amorphous InGaZnO_x (In/Ga/Zn molar ratio 4/2/3), O atom (bonded to 4 In; 3.99 Å from the defect) at an O vacancy with one H 2.2 Å away (charge -1; as H on metal; the missing O was bonded to 1 In, 1 Ga and 2 Zn; the metals nearest to the vacant site are Zn at 1.4 Å, Ga at 1.5 Å, Zn at 2.0 Å, In at 2.4 Å and Zn at 3.4 Å) | DFT (r2SCAN) (remark: not checked against measurements; a learned potential made the glass; it may ionize in a larger cell; metals trap two of the electrons, and in HSE06 such forms are almost never as stable as charge +1; without the cell's charged background, about 0.2 eV higher per unit of positive charge; with the core hole its sign may differ) | O 1s binding energy shift in the initial-state approximation, relative to the O mean in the pristine film: -0.46 eV | initial-state O 1s core-level binding energy shift relative to the same atom in the defect-free structure: 0.00 eV
baddeleyite (zirconium(IV) oxide), F_O-Mg_Zr complex, charge 0, spin 1/2, on the O site with 3 Zr at a mean 2.09 Å, about C1 symmetry, nucleus: O with 3 Zr at 2.03 to 2.18 Å, 2.91 Å from the atom with the most spin | PBEsol on HSE06 geometries (remark: this charge is never the stable one) | isotropic ¹⁷O hyperfine constant A_iso: -2.71 MHz | anisotropic ¹⁷O hyperfine coupling constant b (A∥ = a + 2b): -7.59 MHz | oxygen-17 quadrupole coupling constant (QCC): -1.03 MHz | net spin within the atom's Voronoi cell: 0.048 electrons
dissociation of adsorbed Ti(CH₃)Cl₂ into adsorbed Ti(CH₃)Cl and Cl on the Si/Ti-terminated Ti₅Si₃(0001) surface | r2SCAN+rVV10//rev-vdW-DF2 (remark: the same calculation in rev-vdW-DF2 missed its lab check; run without spin, with rev-vdW-DF2's change with spin added; the program warned about an electronic state) | activation energy (Ea) relative to the adsorbed reactant state: 0.42 eV
dried amorphous SiO2, with strained, exposed Si and 1.4 free OH per nm², Zr atom (bonded to 3 N and 5 C, and to O of the surface) of intact adsorbed ZrCp(NMe2)3, coverage 0.69 per nm² | r2SCAN on r2SCAN+rVV10 geometries (remark: one small patch, and a learned potential made the glass; the surface is metastable, as it has a lower form; partly dissociated, with a bond stretched by over 18%; at best metastable, as a reacted form is lower) | Bader atomic charge q(Zr) in the electronic ground state: 2.31 e | Bader charge of Zr with the core hole (hole charge included): 2.17 e | adsorbate Bader electron gain in the core-hole state (overstates charge transfer): 0.22
Ga substituting for Si near the a-SiO₂/a-InGaZnO₄ interface, distance to interface 2 = 0.3 Å, in a-SiO₂, O coordination number 4 | TASK (remark: one site in one model; one charge is only metastable; the same calculation in HSE06 missed its lab check) | (0/-1) charge transition level above the VBM of amorphous InGaZnO₄: -0.13 eV
β-Si₃N₄(0001) terminated with 6.0 NH₂ and 6.0 NH groups per nm², reaction N-H* + N-Si(NH2)3* → (N)2Si(NH2)2* + NH3 (condensation; following N-H* + SiCl4 → N-SiCl3* + HCl and then N-SiCl3* + NH3 → N-SiCl2(NH2)* + HCl and then N-SiCl2(NH2)* + NH3 → N-SiCl(NH2)2* + HCl and then N-SiCl(NH2)2* + NH3 → N-Si(NH2)3* + HCl; the grafted Si is bonded to one NH of the surface), in-plane supercell area of 1.50 nm² | HSE06-D3(BJ)//r2SCAN+rVV10 | computed thin-slab Eg including surface states prior to reaction: 4.11 eV | vacuum-referenced highest occupied level of the unreacted slab: -4.95 eV | vacuum-aligned lowest empty level of the slab before the surface reaction: -0.84 eV | computed E_gap (thin slab, incl. surface states, TS): 3.60 eV | computed thin-slab Eg including surface states after reaction and desorption of any gaseous byproduct: 4.18 eV | E_HOMO (slab, vs. vacuum, after reaction, any gas product removed): -5.00 eV
bare θ-TaN(0001), ending in Ta, O atom (in C5HF6O2; bonded to C, and to 3 Ta of the surface; one of 2 alike) of reacted hexafluoroacetylacetone (enol) (split into C5HF6O2 (on Ta) and H (on Ta)), coverage 1.12 × 10¹⁴ cm⁻² | PBEsol ΔSCF on r2SCAN+rVV10 geometries (remark: not checked against measurements; the surface is metastable, as it has a lower form; other products may be lower) | core-level O 1s binding-energy shift (relative to O bonded to C in gaseous Hhfac, after adding the adsorbate-free surface's work function): -1.00 eV
niobium(III) nitride (P6̄m2, No. 187), In_N | RPBE on r2SCAN geometries (remark: not checked against measurements) | dissolution energy of In with bulk In and N₂ as reference states: 11.57 eV
clean Ru(0001), band of the symmetric Ru-C stretch of CH3 bonded to three Ru (one mode per cell) at the reacting site after the step SiMe3* → SiMe2* + Me* (earlier: SiMe3(NMe2) dissociates at its bond to NMe2), in-plane cell area of 1.0 nm² | r2SCAN+rVV10 (remark: the product may have lower forms) | mean length of the bonds involved in the stretch: 2.282 Å | interatomic force constant along the bond axis, from the Cartesian Hessian: 2.2 eV/Å²
baddeleyite-type hafnium(IV) oxide, Ba_Hf-Vac_O complex, on O bonded to 3 Hf at 2.08 Å on average, magnetization 0 μB per cell at charge 0 and 1 μB per cell at charge -1 | hybrid DFT (HSE06) (remark: the host also self-traps holes; such values missed their lab check) | free-to-bound emission linewidth at 0 K (hole capture in charge state -1): 0.50 eV
Ir₃Li (Imm2, No. 44), (101) single crystal, in-plane transport perpendicular to [111̄], fully diffuse surface scattering (p = 0) | r2SCAN + a Boltzmann size-effect model (remark: not checked against measurements; its bulk resistivity comes from a calculation that missed its lab check) | ρ_film (5 nm, 295 K): 26.3 μΩ cm | ρ_film (10 nm, 295 K): 22.0 μΩ cm | ρ_film (20 nm, 295 K): 19.6 μΩ cm
HBr on the Si/Ti-terminated C54 TiSi₂(131) surface (a < b < c setting) | r2SCAN+rVV10//rev-vdW-DF2 (remark: the same calculation in rev-vdW-DF2 missed its lab check on binding energies; some starts fell apart, so it may be short-lived) | harmonic Gibbs free energy of adsorption at 10 Pa and 200 °C: 0.30 eV | harmonic Gibbs free energy of adsorption at 10 Pa and 300 °C: 0.51 eV | harmonic Gibbs free energy of adsorption at 10 Pa and 400 °C: 0.71 eV
TiN(111), with a full layer of NH in the places of the next N, reaction N-H* + TiBr4 → N-TiBr3* + HBr (first ligand exchange), 0.93 nm² cell | transition-state theory on rev-vdW-DF2//r2SCAN+rVV10 (remark: r2SCAN+rVV10 missed its lab check on barriers; a higher saddle may lie on the way; a lower path may exist) | log10 of the rate coefficient in s⁻¹ for crossing the barrier out of the adsorbed state at 400 °C: 4.4
P-4m2 InAlP₂ with 6.8×10²⁰ Be atoms/cm³ occupying 6.25% of the In positions, non-SOC calculation, ordered alloy host at its undoped r2SCAN lattice constants, periodic neutral impurity array | TASK on r2SCAN geometries (remark: not checked against measurements) | rms hole–defect scattering matrix element of the dopant multiplied by supercell volume Ω, for q = 0.55 Å⁻¹ at 0.19 eV from the valence band maximum: 23 eV Å³
Cu(P(CH3)3)Cp adsorbed on Al-terminated θ-CuAl2(001) precovered with 6.0 C2H5 per nm², in-plane cell area 1.83 nm² | RPBE//rev-vdW-DF2 (remark: the search may have missed a lower arrangement of the layer; a rough estimate, and no saddle; the path's top lies elsewhere) | adlayer penetration energy, referenced to the gas-phase molecule: 4.23 eV
nonpolar orthorhombic Pbcn polymorph of HfO₂ at cation fractions of 3.12% Sr and 6.25% Nb, no applied stress, one SQS realization with cell contents Hf₂₉Nb₂SrO₆₄ | HSE06 on r2SCAN+rVV10 geometries (remark: not checked against measurements) | relative energy with respect to the ferroelectric Pca2_1 phase: -7.6 meV per formula unit
gaseous AsH2(OtBu), name: (tert-butoxy)arsine | G0W0@ωB97X-D3(BJ)//ωB97X-D3(BJ) | BE of occupied level 1 (levels counted from the highest, degeneracies grouped): 9.9 eV | BE of occupied level 2 (levels counted from the highest, degeneracies grouped): 10.3 eV | BE of occupied level 3 (levels counted from the highest, degeneracies grouped): 11.0 eV | BE of occupied level 4 (levels counted from the highest, degeneracies grouped): 12.4 eV | BE of occupied level 5 (levels counted from the highest, degeneracies grouped): 12.7 eV | BE of occupied level 6 (levels counted from the highest, degeneracies grouped): 13.0 eV
bond-breaking step RhCl₃* → RhCl₂* + chlorine adatom on rhodium (111) with a preadsorbed NH density of 7.9 nm⁻², in-plane cell area 1.01 nm² | rev-vdW-DF2 (remark: this method missed its lab check on clean surfaces' barriers; the layer rearranges into a higher form than its reference, and a lower one may exist) | activation energy (Ea) relative to the adsorbed reactant state: 0.34 eV | saddle-point energy with respect to the gaseous reactant: -3.46 eV
In-Zn-O in the amorphous phase (In:Zn at. ratio 1:2), O atom (neighbours Zn at 1.96 Å (which has 4 O), Zn at 2.09 Å (4 O), Zn at 2.10 Å (4 O), In at 2.21 Å (5 O); 3.03 Å from the defect) at an O vacancy (charge +2; the missing O was bonded to 4 Zn; nearest metals Zn at 2.0 Å, Zn at 2.4 Å, Zn at 2.8 Å, Zn at 2.8 Å and Zn at 3.1 Å) | HSE06 ΔSCF on r2SCAN geometries (remark: not checked against measurements; a learned potential made the glass; includes a lasting rearrangement of the glass; without the cell's charged background, about 0.2 eV higher per unit of positive charge) | O 1s chemical shift in binding energy, referenced to the average of all O sites in the defect-free film: 0.32 eV
Aurivillius-phase strontium bismuth tantalum oxide (Cmc2₁, No. 36), Mnᵢ, chemical potentials referenced to the elemental phases | hybrid DFT (HSE06) (remark: a lower state may be missing; a hybrid suits this metal reservoir poorly; not checked against measurements) | formation energy at the VBM for charge state +1: -2.21 eV
SiH(NMe2)3 adsorbed on hydroxylated β-Ga2O3(010), with 5.8 terminal OH and 5.8 bridging OH per nm², molecular adsorption, coverage 0.73 nm⁻² | ωB97M-V//r2SCAN+rVV10 (remark: not checked against measurements) | binding energy to the surface (negative if bound): -0.97 eV
TS for the homogeneous vapor-phase exchange of ligands that converts WHBr₄ and BH₃ into WH₂Br₃ and BH₂Br, 2S+1 = 2, step 2 of a 2-step path | ωB97X-V | r_B–Br (bond formed during the reaction): 2.01 Å | B-Br Mayer bond order (bond formed by the reaction): 0.96
reaction cyclo[C(CH3)N(CH3)SiHN(CH3)]* → SiHN(C(CH3)(NCH3))(CH3)* on Ni/Si-terminated NiSi(010) (axes b < a < c) | optB88-vdW//rev-vdW-DF2 (remark: not checked against measurements) | ΔE of reaction with adsorbates at infinite separation: -0.12 eV
one-third dissociated H₂S monolayer on zinc-blende ZnS(110) (one molecule per surface Zn, fragments SH and H), band of the rock of SH2 bonded to Zn (mixed with the wag of SH2 bonded to Zn; the lower in wavenumber of 2 such; 2 modes per cell) at the reacting site before the step S-H* + HfCl4 → S-HfCl3* + HCl, in-plane cell area of 1.2 nm² | r2SCAN+rVV10 | harmonic band position averaged over modes with intensities as weights: 595 cm⁻¹ | harmonic frequency with H replaced by D: 425 cm⁻¹
amorphous In-Ga oxide (In:Ga = 1:2), Ga atom (bonded to 5 O; 3.43 Å from the defect) at an O vacancy holding two H (charge 0; as two H on metals; the missing O was bonded to 1 In and 2 Ga; nearest metals Ga at 2.0 Å, Ga at 2.2 Å, In at 2.3 Å, Ga at 2.8 Å and Ga at 3.5 Å) | DFT (r2SCAN) (remark: not checked against measurements; a learned potential made the glass; with the core hole its sign may differ) | Ga 1s binding energy shift in the initial-state approximation, relative to the Ga mean in the pristine film: -0.27 eV | initial-state Ga 1s core-level binding energy shift relative to the same atom in the defect-free structure: -0.06 eV
amorphous InGaZnO_x (In/Ga/Zn molar ratio 1/4/1), Zn atom (bonded to 4 O; 2.56 Å from the defect) at an O vacancy holding two H (charge +2; as one H on metal and a hydroxyl; the missing O was bonded to 2 Ga and 1 Zn; nearest metals Ga at 1.8 Å, Ga at 1.9 Å, Zn at 2.6 Å, Ga at 2.9 Å and Ga at 3.7 Å) | HSE06 on r2SCAN geometries (remark: such values missed their lab check; a learned potential made the glass) | ⁶⁷Zn NQCC (C_Q): 26.6 MHz
bare Cu2O(111), etch step HBr(g) → Br (on 1 Cu) + H (on 1 O), with the surface's Cu-Cu formed, and Cu-Cu parted (HBr splitting its H-Br bond, starting over Cu and O), 1.24 nm² cell | HSE06-D3(BJ)//r2SCAN+rVV10 (remark: the surface is metastable, as it has a lower form) | computed Eg of the thin slab before reaction, surface states included: 2.05 eV | vacuum-aligned HOMO level of the starting slab: -5.84 eV | LUMO level of the slab before the etch step (E_vac = 0): -3.79 eV | computed Eg of the thin slab with adsorbed products, surface states included: 1.94 eV
gaseous Ir(NMe2)3, name: tris(dimethylamido)iridium | G0W0@ωB97X-D3(BJ)//ωB97X-D3(BJ) (remark: not checked against measurements) | BE of occupied level 1 (levels counted from the highest, degeneracies grouped): 6.7 eV | BE of occupied level 2 (levels counted from the highest, degeneracies grouped): 7.4 eV | BE of occupied level 3 (levels counted from the highest, degeneracies grouped): 7.6 eV | BE of occupied level 4 (levels counted from the highest, degeneracies grouped): 9.0 eV | BE of occupied level 5 (levels counted from the highest, degeneracies grouped): 12.5 eV | BE of occupied level 6 (levels counted from the highest, degeneracies grouped): 12.9 eV
alpha-aluminum(III) oxide, C_Al-Vac_O complex, total magnetic moment 1 μB for q = -2 and 0 μB for q = -3, metastable configuration at q = -2 | HISS (remark: it has rearranged away from the named sites; the same atoms are lower as another defect; one charge is never the lowest (negative U); a lower electronic state was found; such values missed their lab check) | vertical luminescence energy for conduction-band electron capture, initial defect charge -2: 0.88 eV | vertical photoionization energy for hole emission from charge state -2: 8.56 eV
thermal ALD of molybdenum films on Mo(111) by sequential exposures to Mo(N(CH₃)₂)4 and HCOOH, doses: 10 Pa for 2 s then 100 Pa for 10 s, with 5 s purges | a mean-field microkinetic model on optB88-vdW//rev-vdW-DF2 (worse than guessing on published processes) (remark: this model missed its lab check; the model has no sink for the precursor's carbon, so any that stays limits growth; saturation is unsure, as dense layers rebuild the surface; self-limited growth, with solid C favoured; the cycles swing, perhaps falsely, and their mean is taken) | net per-cycle Mo growth at 100 °C: 0.31 atoms/nm²
α-AlF₃(011̄2) at its sixfold-coordinated site, reaction Al(CH3)* + F* + CH4(g) → Al(CH3)2* + HF(g) at a top Al atom (originally bonded to 6 F), surface area of 1.92 nm² per cell | rev-vdW-DF2//r2SCAN+rVV10 (remark: not checked against measurements) | ligand uptake energy (negative = exothermic): 2.94 eV
clean (100) surface of silicon with buckled dimers in a p(2×2) arrangement, one impact of a neutral 25 eV F atom, normally incident on a substrate at 0 K, aimed 0.1 Å off the outermost silicon atom, along a line 0.10 Å from top-layer silicon and 1.82 Å from silicon 1.4 Å beneath the top | r2SCAN+rVV10 on r2SCAN geometries (remark: not checked against measurements; the pseudopotentials make the closest collision's repulsion too low; the slab is thin for this impact; an atom too slow to escape was removed all the same; not converged with the k-mesh; one trajectory, not a mean) | energy of the relaxed post-impact slab and all outgoing species at rest, relative to the initial slab plus the isolated projectile: 5.50 eV